Simulation summary

Calculations on Mn substituting for Ni (site 2 of 2) in TiWNi2Si2 [P21/m] (1 in 8) with optB86b-vdW (remark: doubtful: it includes the strain energy of another functional's geometry) yield a substitutional energy of 0.23 eV.
Calculations on a nanosheet of Ta$_7$Se$_{12}$ [C2/m] (1L nanosheet) with HSE06+D3(BJ) yield an E$_{vac}$ − E$_F$ of 5.58 eV.
Calculations on AlV$_3$ [Fm-3m] with r2SCAN meta-GGA (remark: doubtful: the average over energy may be far from the value at the Fermi level itself, and can even change the other way) yield a density of states within about 0.4 eV of the Fermi energy of 1.013 states/eV per atom.
Calculations on Ni2Sn3 [P63/mmc] with PBEsol+DMFT yield a maximum PM-phase persistent d-shell moment of 0.038 μ_B and a largest instantaneous d-shell magnetic moment of 0.956 μ_B.
With SG4, we obtain for the (100) face of GaRb$_4$I$_5$ [I4] (5.6 Å thick layer) a calculated band gap E$_g$ of 2.89 eV.
Calculations on a neutral vacancy on the Sr sublattice (site 1 of 2) in NiSr$_2$Ge [R3m] (28-atom simulation cell, with respect to the elemental phases) with DFT (PBEsol) yield an E$_f$ of 2.22 eV.
Calculations on the (100) face of Cu$_3$Pt [I4/mmm] (5.6 Å thick layer) with DFT-LDA (remark: doubtful: it includes the strain energy of another functional's geometry) yield a surface energy σ of 2.15 J/m².
Calculations on ThBrCl [P2$_1$/m] with r²SCAN+D4+SOC yield a density of states within about 0.4 eV of the Fermi energy of 0.426 states/eV per atom.
With GW (G0W0 from r²SCAN), we obtain for a neutral vacancy on the S sublattice (site 1 of 4) in Ca$_2$GeS$_4$ [P2$_1$] (periodic cell with 28 atoms) a calculated maximum gap around the Fermi energy of 3.814 eV and a calculated ε(lowest unoccupied) − ε(highest occupied) of 3.814 eV.
Calculations on a neutral vacancy on the S sublattice (site 2 of 3) in In$_8$Te$_2$Se$_3$S$_3$ [Pm] (32-atom simulation cell, with respect to the elemental phases) with rVV10 yield an E$_f$ of 2.47 eV.
Calculations on Bi incorporated on the Zn sublattice (6-fold site) in zinc orthotitanate [P4$_3$22] (on 1 of 8 sublattice sites) with r2SCAN meta-GGA yield an a-axis lattice constant of 6.113 Å, a unit-cell parameter c of 8.480 Å, a ⟨d⟩ from the doped site to its 6 NNs of 2.302 Å and a relative change in mean atomic volume of 4.976 %.
With DFT (PBEsol), we obtain for a neutral O interstitial in AlCu$_5$Ag$_6$ [Amm2] (36-atom simulation cell, with respect to the elemental phases) (remark: doubtful) an E$_f$ of -2.20 eV.
With PBEsol+DMFT, we obtain for Ga incorporated on the Co sublattice in D019 Co$_3$W (doped with 16.7% gallium) a maximum PM-phase persistent d-shell moment of 0.262 μ_B and a largest instantaneous d-shell magnetic moment of 1.484 μ_B.
Calculations on the (001) face of NiBaSb [P2$_1$3] (13.6 Å thick layer) with MS0 yield an E$_{vac}$ − E$_F$ of 3.04 eV.
Calculations on Al$_7$Ag$_2$La$_2$Sr [C2/m] with vdW-DF-cx yield a density of states within about 0.4 eV of the Fermi energy of 0.443 states/eV per atom.
With r2SCAN meta-GGA, we obtain for K4AuCuAs2 [C2/m] a calculated maximum gap around the Fermi energy of 1.290 eV and a calculated ε(lowest unoccupied) − ε(highest occupied) of 1.290 eV.